Simulation summary

r2SCAN+rVV10 predicts that the (10-11) face of rhombohedral Ni3Sn2 (R-3m, rhombohedral) (4.4 Å thick film) has a work function of 4.59 eV.